DFT results

amorphous Ga-Zn oxide (Ga:Zn = 2:1), H atom (of a hydroxyl; nearest O at 0.974 and 2.15 Å; its O has Ga at 1.94 Å (which has 4 O), Zn at 2.11 Å (4 O), Zn at 2.14 Å (4 O)) at interstitial H (charge +1; as a hydroxyl; nearest metals Ga at 2.4 Å, Zn at 2.5 Å, Zn at 2.6 Å, Ga at 2.8 Å and Ga at 3.1 Å); r²SCAN (remark: such values missed their lab check, which had only other elements; a learned potential made the glass); C_Q (e²qQ/h) of ²H 0.274 MHz; electric field gradient asymmetry parameter 0.01